First-principles data

compound; space group; theory; result
Mn2FeCuN; P4/mmm; r2SCAN meta-GGA; "mean Bader charge (Mn) 0.82 e; mean Bader charge (Fe) 0.55 e; mean Bader charge (Cu) -0.55 e; mean Bader charge (N) -1.65 e"
ZrCo2Cu; P4/mmm; r2SCAN meta-GGA; "mean Bader charge (Zr) 1.49 e; mean Bader charge (Co) -0.51 e; mean Bader charge (Cu) -0.47 e"
C2H5AgN2O5; P21/c; r2SCAN+rVV10; "mean Bader charge (Ag) 0.69 e; mean Bader charge (C) 1.01 e; mean Bader charge (O) -0.84 e; mean Bader charge (N) -0.13 e; mean Bader charge (H) 0.35 e"
Ca3In4Ge2; P-62m; r2SCAN meta-GGA; "mean Bader charge (Ca) 1.37 e; mean Bader charge (In) -0.33 e; mean Bader charge (Ge) -1.40 e"
La3SbO7; P-1; r2SCAN meta-GGA; "mean Bader charge (La) 2.16 e; mean Bader charge (Sb) 3.03 e; mean Bader charge (O) -1.36 e"
BaCaPd2Ga2; P-3m1; r2SCAN meta-GGA; "mean Bader charge (Ba) 1.24 e; mean Bader charge (Ca) 1.37 e; mean Bader charge (Pd) -1.14 e; mean Bader charge (Ga) -0.16 e"
BaGa2GeS6; P1; r2SCAN meta-GGA; "mean Bader charge (Ba) 1.60 e; mean Bader charge (Ga) 1.30 e; mean Bader charge (Ge) 1.42 e; mean Bader charge (S) -0.94 e"
Ge5Te4Se; I4/mmm; r2SCAN+rVV10; "mean Bader charge (Ge) 0.48 e; mean Bader charge (Te) -0.42 e; mean Bader charge (Se) -0.71 e"
PtZn2; Cmcm; r2SCAN meta-GGA; "mean Bader charge (Pt) -0.93 e; mean Bader charge (Zn) 0.46 e"
HgZnS2; Pmc21; r2SCAN meta-GGA; "mean Bader charge (Hg) 0.60 e; mean Bader charge (Zn) 0.97 e; mean Bader charge (S) -0.79 e"
Ag3CrF8; C222; r2SCAN+U; "mean Bader charge (Ag) 1.10 e; mean Bader charge (Cr) 2.12 e; mean Bader charge (F) -0.68 e"
TaRhPdPt; I-4m2; r2SCAN meta-GGA; "mean Bader charge (Ta) 1.69 e; mean Bader charge (Rh) -0.43 e; mean Bader charge (Pd) -0.38 e; mean Bader charge (Pt) -0.87 e"
Ca3Zn4Sn2; C2/m; r2SCAN meta-GGA; "mean Bader charge (Ca) 1.37 e; mean Bader charge (Zn) -0.44 e; mean Bader charge (Sn) -1.17 e"
Ni5PdZn6; Cmmm; r2SCAN meta-GGA; "mean Bader charge (Ni) -0.21 e; mean Bader charge (Pd) -0.57 e; mean Bader charge (Zn) 0.27 e"
C4H16N10O6S; P-1; r2SCAN+rVV10; "mean Bader charge (C) 1.73 e; mean Bader charge (H) 0.55 e; mean Bader charge (O) -1.37 e; mean Bader charge (N) -1.16 e; mean Bader charge (S) 4.07 e"
TaVRuAl; F-43m; r2SCAN meta-GGA; "mean Bader charge (Ta) 0.75 e; mean Bader charge (V) 0.50 e; mean Bader charge (Ru) -2.47 e; mean Bader charge (Al) 1.23 e"